{"formula": "La₂GeI₂", "sg": "P3̄m1", "xc": "rev-vdW-DF2", "crystallographic density Dx [g/cm^3]": 5.39, "decomposition energy ΔEd (compound minus competing phases) [meV/atom]": -8}
{"formula": "SrAl2Se4", "sg": "Cccm", "xc": "r²SCAN+rVV10", "crystallographic density Dx [g/cm^3]": 4.09, "decomposition energy ΔEd (compound minus competing phases) [meV/atom]": -78, "cohesive energy Ec [eV per atom]": 4.36}
{"formula": "Mg2HfTiO6", "sg": "R3", "xc": "DFT-PBE", "crystallographic density Dx [g/cm^3]": 5.53, "decomposition energy ΔEd (compound minus competing phases) [meV/atom]": 26, "cohesive energy Ec [eV per atom]": 6.37}
{"formula": "NaPd₂CuZn₂", "sg": "Cmmm", "xc": "DFT-r2SCAN", "crystallographic density Dx [g/cm^3]": 7.28, "cohesive energy Ec [eV per atom]": 3.00, "electronic density of states at the Fermi level N(EF) [per eV per atom]": 0.232}
{"formula": "LiUOsO₆", "sg": "R3", "xc": "r²SCAN+U", "crystallographic density Dx [g/cm^3]": 7.90}
{"formula": "CaZrIr₄Si₄", "sg": "P4/mmm", "xc": "DFT-r2SCAN", "crystallographic density Dx [g/cm^3]": 10.50, "decomposition energy ΔEd (compound minus competing phases) [meV/atom]": 3, "electronic density of states at the Fermi level N(EF) [per eV per atom]": 0.21}
{"formula": "Ruddlesden-Popper K₃Ni₂F₇", "xc": "DFT-r2SCAN", "crystallographic density Dx [g/cm^3]": 3.64, "decomposition energy ΔEd (compound minus competing phases) [meV/atom]": -1, "cohesive energy Ec [eV per atom]": 4.20}
{"formula": "ZrCoBi", "sg": "F4̄3m", "xc": "DFT-r2SCAN", "crystallographic density Dx [g/cm^3]": 10.09, "decomposition energy ΔEd (compound minus competing phases) [meV/atom]": -94, "cohesive energy Ec [eV per atom]": 4.65}
{"formula": "CaMn₂P₂", "sg": "P3̄m1", "xc": "r²SCAN+rVV10", "crystallographic density Dx [g/cm^3]": 3.65, "decomposition energy ΔEd (compound minus competing phases) [meV/atom]": -115, "cohesive energy Ec [eV per atom]": 4.23}
{"formula": "Ag₃F₂", "sg": "C2/m", "xc": "DFT-r2SCAN", "crystallographic density Dx [g/cm^3]": 7.46, "cohesive energy Ec [eV per atom]": 3.05}
{"formula": "ScNiAl", "sg": "P-62m", "xc": "DFT-r2SCAN", "crystallographic density Dx [g/cm^3]": 4.61, "decomposition energy ΔEd (compound minus competing phases) [meV/atom]": 13, "cohesive energy Ec [eV per atom]": 4.73, "electronic density of states at the Fermi level N(EF) [per eV per atom]": 0.84}
{"formula": "Fe₂Co₄NiCu", "sg": "I4/mmm", "xc": "DFT-r2SCAN", "crystallographic density Dx [g/cm^3]": 8.74, "cohesive energy Ec [eV per atom]": 4.58, "electronic density of states at the Fermi level N(EF) [per eV per atom]": 0.733}
{"formula": "Tl₂MnCl₆", "sg": "Fm3̄m", "xc": "DFT-r2SCAN", "crystallographic density Dx [g/cm^3]": 4.84, "decomposition energy ΔEd (compound minus competing phases) [meV/atom]": -34, "cohesive energy Ec [eV per atom]": 2.93}
{"formula": "MnAu₄", "sg": "Pnma", "xc": "DFT-PBE", "crystallographic density Dx [g/cm^3]": 16.10, "decomposition energy ΔEd (compound minus competing phases) [meV/atom]": 18, "cohesive energy Ec [eV per atom]": 3.27, "electronic density of states at the Fermi level N(EF) [per eV per atom]": 0.39, "measured": "MnAu4 (ordered tetragonal, I4/m): density = 16.7 g/cm³"}
{"formula": "CeZrTaO₆", "sg": "Cm", "xc": "DFT-PBE", "crystallographic density Dx [g/cm^3]": 6.27, "decomposition energy ΔEd (compound minus competing phases) [meV/atom]": 24, "cohesive energy Ec [eV per atom]": 7.38}
{"formula": "Rb₃OI", "sg": "P6₃/mmc", "xc": "DFT-PBE", "crystallographic density Dx [g/cm^3]": 3.38, "decomposition energy ΔEd (compound minus competing phases) [meV/atom]": -23, "cohesive energy Ec [eV per atom]": 2.55}
{"formula": "LaNiSn", "sg": "C2/m", "xc": "DFT-r2SCAN", "crystallographic density Dx [g/cm^3]": 7.49, "decomposition energy ΔEd (compound minus competing phases) [meV/atom]": 12, "cohesive energy Ec [eV per atom]": 4.58, "electronic density of states at the Fermi level N(EF) [per eV per atom]": 0.71}
{"formula": "MgNiCo3O8", "sg": "R3m", "xc": "r²SCAN+U", "crystallographic density Dx [g/cm^3]": 5.01, "decomposition energy ΔEd (compound minus competing phases) [meV/atom]": 78}
{"formula": "Li₃Ta₂S₄Cl", "sg": "R3̄m", "xc": "DFT-r2SCAN", "crystallographic density Dx [g/cm^3]": 5.79, "decomposition energy ΔEd (compound minus competing phases) [meV/atom]": 11, "cohesive energy Ec [eV per atom]": 4.94}
{"formula": "V₃B₂C₂", "sg": "R3̄m", "xc": "DFT-PBE", "crystallographic density Dx [g/cm^3]": 5.54, "decomposition energy ΔEd (compound minus competing phases) [meV/atom]": 83, "cohesive energy Ec [eV per atom]": 6.89, "electronic density of states at the Fermi level N(EF) [per eV per atom]": 0.44}
{"formula": "B2 CsBr", "xc": "DFT-PBE", "crystallographic density Dx [g/cm^3]": 4.18, "decomposition energy ΔEd (compound minus competing phases) [meV/atom]": 40, "cohesive energy Ec [eV per atom]": 2.82, "measured": "density = 4.45 g/cm³ (CsCl structure, 293 K, X-ray), cohesive energy = 139.7 kcal/mol (experimental atomization energy per formula unit)"}
{"formula": "tetragonal GeAs", "xc": "r²SCAN+rVV10", "crystallographic density Dx [g/cm^3]": 6.09, "decomposition energy ΔEd (compound minus competing phases) [meV/atom]": 118, "cohesive energy Ec [eV per atom]": 3.50, "electronic density of states at the Fermi level N(EF) [per eV per atom]": 0.23, "measured": "density = 6.1 g/cm³ (tetragonal high-pressure phase (distorted NaCl), quenched, X-ray density)"}
{"formula": "Ir₂Bi₇I₃", "sg": "Cm", "xc": "r²SCAN+rVV10", "crystallographic density Dx [g/cm^3]": 8.95, "decomposition energy ΔEd (compound minus competing phases) [meV/atom]": 56, "cohesive energy Ec [eV per atom]": 3.26}
{"formula": "La4O4Se3", "sg": "Cm", "case": "no spin", "xc": "r²SCAN+rVV10", "crystallographic density Dx [g/cm^3]": 6.15, "cohesive energy Ec [eV per atom]": 6.47, "measured": "La4O4Se3 (Amm2): density = 6.1 g/cm³ (single crystal, X-ray diffraction)"}